{"compound": "CaNi3P2", "space_group": "C2/m", "method": "DFT-r2SCAN", "width of hyperbolic range [eV]": 0.00, "mean interband ε2 from 800 to 2500 nm": 36}
{"compound": "YAu4In", "space_group": "Cmmm", "method": "DFT-r2SCAN", "width of hyperbolic range [eV]": 0.00, "mean interband ε2 from 800 to 2500 nm": 40}
{"compound": "Cu3Zn4Ga", "space_group": "Pmma", "method": "DFT-r2SCAN", "width of hyperbolic range [eV]": 0.00, "mean interband ε2 from 800 to 2500 nm": 36}
{"compound": "Ca6Au5Bi", "space_group": "Cmmm", "method": "DFT-r2SCAN", "width of hyperbolic range [eV]": 0.00, "mean interband ε2 from 800 to 2500 nm": 30}